Calculated properties

## IrW (space group Pmma)
r²SCAN results
density: 20.89 g/cm³
energy above competing phases: 100 meV/atom
cohesive energy: 7.75 eV/atom
states at Fermi level: 0.59 per eV per atom

## PbCd₁₅Ge₈Si₈P₃₂ (space group P1)
r2SCANh results
magnetic moment: 0.00 μB per atom

## GdAgHg22Cd8S32 (space group P-42m)
r2SCAN+rVV10 results
density: 6.70 g/cm³
energy above competing phases: 55 meV/atom
cohesive energy: 2.48 eV/atom

## La3Cu3Sb4 (space group I-43d)
r2SCAN+rVV10 results
formation energy: -0.96 eV per atom

## IrInBi₁₂Y₂O₂₄ (space group R-3)
r²SCAN results
magnetic moment: 0.00 μB per atom

## Sn₂GaLiO₆ (space group Pnn2)
r2SCAN+rVV10, averaged at 300 K results
mean hole mass: 2.94 mₑ

## HfZrCo2Al8Sb4 (space group I4/mmm)
r²SCAN results
magnetic moment: 0.00 μB per atom

## In₇Pt₂Ca (space group I4/mmm), (103) facet
r²SCAN results
surface energy: 0.80 J/m²

## Re₂Mo₃Ba₃Cs₂O₂₀ (space group I-4)
r²SCAN results
formation energy: -2.45 eV per atom

## monoclinic CoSb2 (space group P21/c), no spin
r²SCAN results
formation energy: -0.08 eV per atom
lab value: CoSb2 (P21/c): formation enthalpy -13 kcal/mol, or -0.188 eV/atom (single crystal, 298 K)

## Sn₈CuSrBa₆O₂₄ (space group Cm)
r2SCANh results
calculated band gap: 2.30 eV

## BaCu3 (space group R-3m)
r²SCAN results
formation energy: -0.03 eV per atom

## MoNb₃Ti₇B₁₂C₅ (space group R3m)
r²SCAN results
formation energy: -0.92 eV per atom

## Ba24HgHf5O34(O2) (space group P1), (2-10) surface
r²SCAN results
surface energy: 0.63 J/m²

## ScAl3C3 (space group P63/mmc), (10-10) surface
r²SCAN results
surface energy: 2.06 J/m²

## Ni8Cu3Ga4Sn2Ge2 (space group Pm)
r²SCAN results
volume: 13.8 Å³ per atom

## Al₂Cu₂RhBa (space group P4/nmm)
r²SCAN results
largest atomic moment: 0.08 μB
magnetisation: 0.00 T
size of the spin polarisation at Fermi level: 0.00 %
lead of parallel spins over the best other order: -41 meV per magnetic atom

## Ni₂Zr₃Sc₃ (space group Cm)
r²SCAN results
remark: the magnetic order is undecided
magnetic moment: 0.05 μB per atom

## AgMg₃ (space group P6₃/mmc)
r²SCAN results
formation energy: -0.11 eV per atom

## MgB₂C₂ (space group Cmce), (001) facet
GGA-PBEsol results
remark: may be polar
surface energy: 1.54 J/m²

## LiHf2O4F (space group Cmcm)
HSE results
volume: 13.7 Å³ per atom

## Bi₂Se (space group P-3m1)
r2SCAN+D4 results
volume: 32.1 Å³ per atom

## InMg₂PN₄ (space group I-42m)
HSE results
calculated band gap: 3.01 eV

## TiNiAu (space group P4/nmm), (001) surface, no spin
r2SCAN+rVV10 results
work function: 5.05 eV